Simulation summary

r²SCAN+rVV10 gives LiAl5As4Te2 (space group Pmc2_1) a calculated bandgap energy of 1.53 eV.
hybrid DFT (HSE06) predicts that Cs3K3Ba4Ta2O12 (space group Cm) has a calculated bandgap energy of 3.96 eV.
GW (G0W0 from r²SCAN) gives K4CdAs2 (space group R-3m) (start: r²SCAN) a calculated bandgap energy of 1.75 eV.
r²SCAN0 gives Ba7Ca8SnO16 (space group Pmn2_1) a calculated bandgap energy of 3.76 eV.